crystal  symmetry  case  theory  remark  result
SiGeO₄  Cmmm  (001) in-plane biaxial strain of -0.75%  DFT (PBEsol)  -  d_max from O to its first coordination shell 1.907 Å; lattice strain Δd/d0 of the (001) planes 0.445 %
Mo₂Ni  Fm3̄m  -  DFT (PBE)  doubtful: it includes the strain energy of another functional's geometry  formation enthalpy 0.7 eV per atom
Mn₂OSe  P4̄m2  (001) in-plane biaxial strain of -1%  PET-OMat-S (machine-learned potential)  -  atomic volume 20 Å^3/atom
In₂GaAsSb₂  Imm2  -  DFT (PBE)  -  mass density 5.358 g/cc; mean nearest-neighbour distance 2.657 Å; lattice parameter along the a axis 4.477 Å; lattice parameter b 13.49 Å; lattice constant c 6.339 Å; mean distance d_avg of the 4 nearest atoms from the As site 2.642 Å